Computed values

DFT-r2SCAN run on amorphous InGaZnO4 (cooled at 270 K/ps), O atom (bonded to 1 Ga and 2 Zn at 1.81 to 2.02 Å), defect-free, quenched sample 5 (remark: such values missed their lab check; a learned potential made the glass) finished: nuclear quadrupole coupling constant C_Q of ¹⁷O = 4.34 MHz, electric field gradient asymmetry parameter = 0.62
DFT-r2SCAN run on the D022 Al3Ti(112) / 7.3 O atoms per nm² / D022 Al3Ti(112) junction, listed from the bottom up, close-packed rows parallel, the two leads aligned (remark: this method missed its lab check; an idealized interface; it has moments that may be an artifact; a lower structure may exist) finished: W_sep at the weakest cut = 1.67 J m-2
transition-state theory on RPBE-D3(0) on r2SCAN+rVV10 geometries run on one H2 molecule on free-standing pristine monolayer InSe (remark: not checked against measurements; rough, by a factor of ten or more; no tunnelling) finished: decadic logarithm of the sheet penetration rate (s⁻¹ per opening, from free gas at 1 bar, 25 °C) = -24.7, decadic logarithm of the sheet penetration rate (s⁻¹ per opening, from free gas at 1 bar, 400 °C) = -7.0
B2GP-PLYP-D3(BJ)//ωB97X-D3(BJ) run on the gas-phase dissociative ionization e⁻ + IrOBr2 → IrBr2⁺ + O + 2 e⁻ (remark: not checked against measurements; a ground state's spin is unsure) finished: thermochemical reaction threshold ΔE(0 K) = 14.18 eV
ωB97M-V/SMD//B3LYP-D4 with no outer waters run on aqueous conversion of [WO3(C2H4NO2)(OH)]²⁻ (distorted octahedral, singlet, ligand bound by 1 amine N and 1 carboxyl O) to [WO3(C2H4NO2)(OH)]²⁻ (trigonal bipyramidal, singlet, ligand bound by 1 amine N), ligand, in any protonation state: glycinate (remark: not checked against measurements) finished: standard Gibbs energy change at 25 °C = 8.0 kJ mol⁻¹
DD-PBE0 on HSE06 geometries run on 4H-SiC (P63mc), F on C's site next to interstitial O, 4H polytype, charge 0, spin 1/2, on the quasi-cubic site of C, about Cs symmetry, nucleus: Si with 4 C at 1.88 to 1.89 Å, 2.91 Å from the atom with the most spin, mean of 2 alike (remark: probably depends on the cell's size; the isotropic part lacks core polarization) finished: isotropic ²⁹Si hyperfine parameter A_iso = -15.5 MHz, b(²⁹Si) (A∥ = a + 2b) = -0.20 MHz
PBEsol ΔSCF on r2SCAN+rVV10 geometries run on bare AlN(10-10) surface, surface Al atom (bonded to 3 N, and to O of the adsorbate; 0.1 Å above the adsorbate-free surface's top heavy atom; one of 2 alike) beside reacted H2O2 (split into O2 (on Al) and 2 × H (on N)), coverage 1.08 per nm² (remark: its lab check passed, but had no case like this; other products may be lower) finished: Al 2p3/2 binding energy shift relative to the substrate peak = 0.24 eV
DFT-r2SCAN run on Ge1 In4 La3 (I4/mcm), r2SCAN structure finished: a-axis ρ₀λ figure of merit in the constant-mean-free-path approximation = 30.5 ×10⁻¹⁶ Ω m², ρλ along the c axis at constant λ = 28.7 ×10⁻¹⁶ Ω m², resistivity × mean free path (constant MFP, based on direction-averaged conductivity) = 29.9 ×10⁻¹⁶ Ω m²
PBE0-D3(BJ) on r2SCAN+rVV10 geometries run on a-SiC:H with 42 at.% H (modeled as Si40C44H60), one Ne atom, at one cell's bottleneck, in a ring of 12 Si and 12 C atoms, centred 1.52 Å from the nearest atom of the undisturbed glass, closest contact Ne to H 1.95 Å (remark: not checked against measurements; the glass is a bond-switching model) finished: overall permeation barrier along the optimal minimum-energy path (MEP) through the glass, referenced to the isolated gas species = 1.04 eV, activation energy for diffusion, from the most stable site to the top of the easiest path through the glass = 0.97 eV
r2SCAN-D4//ωB97X-D3(BJ) run on gas-phase ion-pair formation e⁻ + SeH(iPr) → Se(iPr)⁺ + H⁻ + e⁻ (remark: not checked against measurements) finished: thermochemical reaction threshold ΔE(0 K) = 10.96 eV
DFT-PBEsol run on rock salt AlN with In on 25% of the cation sites, stress-free, one quasi-random Al36In12N48 cell (remark: the same calculation in HSE06 missed its lab check) finished: calculated bandgap (counting any defect levels) = 2.9 eV
DFT-HSE06 run on cubic scandium(III) oxide (Ia-3), Sc vacancy neighboring an O vacancy (V(Sc)–V(O)), in its lowest form at each charge (remark: not checked against measurements) finished: minimum principal component of the elastic dipole tensor, charge state -1, Fermi level at the valence band maximum (positive for expansion) = 0.2 eV, intermediate principal value of the elastic dipole tensor (positive = expansive) for charge state -1, Fermi level at the VBM = 8.9 eV, largest elastic dipole eigenvalue at charge -1, Fermi energy at the valence-band maximum (positive if the lattice expands) = 10.2 eV
HSE06-D3//r2SCAN+rVV10 run on SiMe3Cl adsorbed on bare rutile SnO2(110), coverage 0.78 per nm², intact (remark: not checked against measurements; depends on the slab's thickness; at best metastable, as a reacted form is lower in r2SCAN+rVV10) finished: adsorption energy (negative if bound) = -1.40 eV
BEEF-vdW on rev-vdW-DF2 geometries run on pristine m-HfO2(001), ordered monolayer of the phosphonic acid C2H7O3P (R-PO(OH)2 → RPO3H* + H*, R = ethyl, H* on a surface anion) (remark: not checked against measurements; a small difference, which magnifies errors; at one density or more, protons moved, so the layer isn't quite the equation's product; at one density or more, includes a rearrangement of the surface) finished: reaction energy per additional molecule as coverage goes from 2.53 to 3.79 nm⁻² (negative if favourable) = -2.1 eV
harmonic transition-state theory on optB88-vdW//rev-vdW-DF2 run on Zr(CH2)(CH3)(ads) → Zr(CH3)(ads) + CH2(ads) on ZrSi2(021) (Si termination, axis order c < a < b) (remark: the same calculation in rev-vdW-DF2 missed its lab check on barriers; the barrier may be too low, as DFT didn't follow the whole path) finished: log₁₀ of the forward rate constant kf (s⁻¹) at 200 °C = 0.6, log₁₀ of the forward rate constant kf (s⁻¹) at 300 °C = 2.7, log₁₀ of the forward rate constant kf (s⁻¹) at 400 °C = 4.2, log10(k_rev/s⁻¹) at 300 °C, per site at unit coverages = 4.8
B2GP-PLYP-D3(BJ)//ωB97X-D3(BJ) run on dissociative electron ionisation of an isolated Si(GeH3)F3 molecule into SiF3⁺, neutral GeH3 and 2 outgoing electrons (remark: not checked against measurements) finished: thermochemical reaction threshold ΔE(0 K) = 12.50 eV
r2SCAN+rVV10 run on silicon (001) (clean, 2x1 reconstruction), band of the Si-Si stretch of Si bonded to two Cl and two Si (mixed with the motion of the slab's own bonds; the lower in wavenumber of 2 such; one mode per cell) at the reacting site after the step SiCl2(g) → SiCl2* (at the two atoms of one dimer (bare Si and bare Si)), 2.4 nm² cell (remark: the product may have lower forms) finished: d_avg of the bonds involved in the stretching mode = 2.314 Å, Cartesian interatomic force constant along the bond = 8.8 eV/Å²
DFT-r2SCAN run on B4 Al0.83Sc0.17N with 4.17% cation deficiency and 4.17% nitrogen deficiency in the form of charge-compensating vacancies, stress-free, one quasi-random Al38Sc8N46 cell, uniform polarization reversal through the layered hexagonal structure finished: ½ΔP on switching, c-axis component = 103.6 μC cm⁻²
LAK on r2SCAN geometries run on In-Ga-O in the amorphous phase (In:Ga at. ratio 3:1), Ga atom (bonded to 5 O; 3.25 Å from the defect) at interstitial H (charge -1; as a hydroxyl; nearest metals In at 2.6 Å, In at 2.7 Å, In at 2.8 Å, In at 2.9 Å and In at 3.1 Å) (remark: such values missed their lab check; a learned potential made the glass; it may ionize in a larger cell; metals trap two of the electrons, and in HSE06 such forms are almost never as stable as charge +1) finished: ⁷¹Ga quadrupolar coupling constant C_Q = 6.8 MHz
harmonic transition-state theory on RPBE//rev-vdW-DF2 run on the reaction SiCl* → Cl* + Si* on Mo(110) (remark: the saddle is mainly another motion than the bond's breaking) finished: log₁₀ of the forward rate constant kf (s⁻¹) at 200 °C = 6.8, log₁₀ of the forward rate constant kf (s⁻¹) at 300 °C = 7.7, log₁₀ of the forward rate constant kf (s⁻¹) at 400 °C = 8.4, log10(k_rev/s⁻¹) at 300 °C, per site at unit coverages = 4.1
rev-vdW-DF2//r2SCAN+rVV10 run on octafluorocyclobutane adsorbed on bare α-quartz SiO2(0001), closed by siloxane bridges, coverage 0.70 per nm², intact (remark: not checked against measurements) finished: adsorption energy (negative if bound) = -0.24 eV
HSE06 on r2SCAN geometries run on amorphous In-Ga oxide (In:Ga = 1:2), O atom (bonded to 1 In and 2 Ga; 3.56 Å from the defect) at an O vacancy (charge 0; the missing O was bonded to 2 In and 2 Ga; nearest metals Ga at 1.8 Å, In at 1.8 Å, Ga at 2.2 Å, In at 2.8 Å and Ga at 3.5 Å) (remark: such values missed their lab check; a learned potential made the glass; includes a lasting rearrangement of the glass) finished: nuclear quadrupole coupling constant C_Q of ¹⁷O = 5.36 MHz
HSE06 on r2SCAN geometries run on In-Zn-O in the amorphous phase (In:Zn at. ratio 1:1), H atom (of a hydroxyl; nearest O at 0.976 and 2.04 Å; its O has In at 2.15 Å (which has 6 O), In at 2.23 Å (5 O), In at 2.43 Å (5 O)) at interstitial H (charge -1; as a hydroxyl; nearest metals In at 2.6 Å, In at 2.6 Å, Zn at 2.7 Å, In at 2.7 Å and Zn at 2.7 Å) (remark: such values missed their lab check, which had only other elements; a learned potential made the glass; the structure isn't a minimum in HSE06; it may ionize in a larger cell; metals trap two of the electrons, and in HSE06 such forms are almost never as stable as charge +1; includes a lasting rearrangement of the glass) finished: ²H NMR quadrupolar coupling parameter C_Q = 0.268 MHz, electric field gradient asymmetry parameter = 0.04
DFT-r2SCAN run on molybdenum interstitial in amorphous TaC, relaxed from the largest voids, mean over sites (remark: a learned potential made the glass) finished: q_Bader(Mo) at the lowest-barrier saddle point = 0.77 e, VB(Mo) at the TS of the lowest-Ea hop = 14.9 Å^3, μ(Mo) at the saddle point, lowest-barrier hop = 0.0 μ_B, nearest-neighbor distance of Mo at the saddle point of the lowest-barrier hop = 2.06 Å